Calculated properties

formula  space group  system  theory  static refractive index (independent-particle approximation with spin-orbit coupling)  static birefringence Δn (IPA, with SOC)
SbSiTe₃  R3̄  gap: HSE06, wavelength: 589, thickness: 500  r2SCAN with spin-orbit coupling, by independent particles and with the shift to HSE06's gap, at long wavelengths  4.08  0.536
BaTe₃  P4̄2₁m  gap: HSE06, wavelength: 589, thickness: 500  r2SCAN with spin-orbit coupling, by independent particles and with the shift to HSE06's gap, at long wavelengths  3.24  0.066
Cs₂Mg₂Te₃  C2/m  gap: HSE06, wavelength: 589, thickness: 500  r2SCAN with spin-orbit coupling, by independent particles and with the shift to HSE06's gap, at long wavelengths  2.15  0.014